{"compound": "amorphous HfO2 with 6.7 F atoms/nm²", "system": "Ta atom (bonded to 5 Cl, and to F of the surface) of intact adsorbed TaCl5, adsorbed at an areal density of 0.84/nm²", "method": "HSE06 ΔSCF on r2SCAN+rVV10 geometries", "remark": "its lab check passed, but had no case like this; one small patch, and a learned potential made the glass; the surface is metastable, as it has a lower form; its calibration, in a metal, may not carry over; less sure, as electrons probably drifted into a level that the hole pulls down; less sure for a transition metal in a compound", "BE(Ta 4f7/2) relative to E_vac of the surface prior to adsorption (single-line experimental calibration) [eV]": 33.70}
{"compound": "amorphous Ta2O5 with 4.7 OH per nm²", "system": "surface Ta atom (bonded to 5 O, and to O of the adsorbate; 1.9 Å below the adsorbate-free surface's top heavy atom) beside intact adsorbed MoO2Cl2, coverage 0.79 per nm²", "method": "PBEsol ΔSCF on r2SCAN+rVV10 geometries", "remark": "its lab check passed, but had no case like this; one small patch, and a learned potential made the glass; the surface is metastable, as it has a lower form; its calibration, in a metal, may not carry over; less sure for a transition metal in a compound", "BE(Ta 4f7/2) relative to E_vac of the surface prior to adsorption (single-line experimental calibration) [eV]": 30.46}
{"compound": "pristine Ta(110)", "system": "surface Ta atom (bonded to 10 Ta, and to Cl of the adsorbate; level with the adsorbate-free surface's top heavy atom; one of 4 alike) beside intact adsorbed MoCl5, adsorbed at an areal density of 0.81/nm²", "method": "RPBE ΔSCF on r2SCAN+rVV10 geometries", "remark": "its lab check passed, but had no case like this; at best metastable, as a reacted form is lower", "binding energy of the Ta 4f7/2 photoemission line (zero at the Fermi level, calibrated using one measured line) [eV]": 22.00, "Ta 4f7/2 binding energy shift relative to the substrate peak [eV]": 0.43}
{"compound": "uncovered, distorted (100) face of TaN in its cubic phase", "system": "surface Ta atom (bonded to 5 N, and to Cl and Ta of the adsorbate; 0.5 Å below the adsorbate-free surface's top heavy atom; one of 2 alike) beside intact adsorbed TaCl5, adsorbed at an areal density of 0.65/nm²", "method": "r2SCAN ΔSCF on r2SCAN+rVV10 geometries", "remark": "its lab check passed, but had no case like this; the thin slab distorts; the surface is metastable, as it has a lower form; the slab is probably too thin, so it may be 0.4 eV off; its calibration, in a metal, may not carry over", "binding energy of the Ta 4f7/2 photoemission line (zero at the Fermi level, calibrated using one measured line) [eV]": 23.86}
{"compound": "clean anatase TiO2(101)", "system": "Ta atom (bonded to 5 Cl, and to O of the surface) of intact adsorbed TaCl5, adsorbed at an areal density of 0.86/nm²", "method": "PBEsol ΔSCF on r2SCAN+rVV10 geometries", "remark": "its lab check passed, but had no case like this; its calibration, in a metal, may not carry over; less sure for a transition metal in a compound", "BE(Ta 4f7/2) relative to E_vac of the surface prior to adsorption (single-line experimental calibration) [eV]": 31.58}
{"compound": "bare AlN(10-10)", "system": "Ta atom (in Cl4Ta; bonded to 4 Cl, and to 2 N of the surface) of reacted TaCl5 (split into Cl4Ta (on Al and N) and Cl (on Al)), coverage 1.08 per nm²", "method": "HSE06 ΔSCF on r2SCAN+rVV10 geometries", "remark": "its lab check passed, but had no case like this; its calibration, in a metal, may not carry over; other products may be lower; less sure for a transition metal in a compound", "BE(Ta 4f7/2) relative to E_vac of the surface prior to adsorption (single-line experimental calibration) [eV]": 30.77}